Computed values

AuLiCl4 (C2/c, #15) was studied in r²SCAN, where its unsigned quadrupole coupling constant (QCC) of Au equals 20.5 MHz and its max. NQR freq. (Au) equals 10.6 MHz.
CuAlHfS4 (Imma) was studied in HSE06+SOC, where its intrinsic Seebeck coefficient along the a axis at 600 K equals -480 μV K⁻¹, its intrinsic Seebeck coefficient along the a axis at 900 K equals -314 μV K⁻¹, its intrinsic Seebeck coefficient along the b axis at 600 K equals -307 μV K⁻¹, its intrinsic Seebeck coefficient along the b axis at 900 K equals -196 μV K⁻¹, its intrinsic c-axis thermopower at 600 K equals 9 μV K⁻¹ and its intrinsic c-axis thermopower at 900 K equals 89 μV K⁻¹.
The 193Ir Mössbauer spectrum of Ir2Mg3Si3 (Pnma, #62) was studied in r²SCAN, where its quadrupole splitting ΔE_Q of Ir equals -2.70 mm/s, its principal EFG component V_zz at the Ir site equals -16.2 ×10²¹ V/m² and its (V_xx − V_yy)/V_zz at the Ir site equals 0.72.
TiFeZn (I4mm) was studied in r2SCAN+SOC, where its MCA constant equals 0.18 MJ/m³, its anisotropy energy E_ani equals 0.046 meV per magnetic atom, its anisotropy field equals 1.6 T and its dimensionless magnetic hardness (κ) equals 1.65.
Within r²SCAN, Sn2Ga3AuCa3 (P-62m, #189) is found to have an unsigned quadrupole coupling constant (QCC) of Au of 64.4 MHz and a max. NQR freq. (Au) of 32.2 MHz.
Within r²SCAN, Ba3InRuIrO9 (P63mc) is found to have a (V_xx − V_yy)/V_zz at the Ru site of 0.13.
AlPdY4 (F-43m, #216) was studied in r²SCAN, where its interstitial electron count per f.u. equals 0.20.
AuPt2Mn (P4/mmm, #123) was studied in r²SCAN, where its principal EFG component V_zz at the Pt site equals -5.28 ×10²¹ V/m² and its (V_xx − V_yy)/V_zz at the Pt site equals 0.28.